DFT results

HSE06 on r2SCAN geometries predicts that an O atom (bonded to 3 In and 1 Ga; to 2 In and 1 Ga without the defect; 2.57 Å from the defect) at interstitial H (charge -1; as a hydroxyl; nearest metals Ga at 2.4 Å, Zn at 2.5 Å, Zn at 2.6 Å, In at 2.7 Å and In at 2.8 Å) in amorphous InGaZnO4 (cooled at 3 K/ps) (remark: such values missed their lab check; a learned potential made the glass; metals trap two of the electrons, and in HSE06 such forms are almost never as stable as charge +1; includes a lasting rearrangement of the glass) has a ¹⁷O quadrupolar coupling constant C_Q of 3.93 MHz.
RPBE gives SiO2 (P3121) (α-quartz structure, in shear on (01-11) along [-12-1-3], other stresses relaxed) (remark: the indices depend on the axes' setting, which may be turned 180° about c from the usual one; past the peak, where the crystal may have given way) a true stress in shear at 34.1% strain of 12.7 GPa.